{"compound": "Ca2(C2O4)Cl2·2H2O", "space_group": "C2/m", "system": "point defect Va_H", "method": "r2SCAN with HSE06 band edges", "number of unpaired electrons in the +1 charge state": 0.00, "number of unpaired electrons in the 0 charge state": 1, "number of unpaired electrons in the -1 charge state": 0.00}
{"compound": "InCrO4(001) surface", "space_group": "Cmcm", "system": "outermost layer a half-occupied layer of In, subsurface O, from the bulk band edges", "method": "DFT-HSE06", "EA [eV]": 4.76}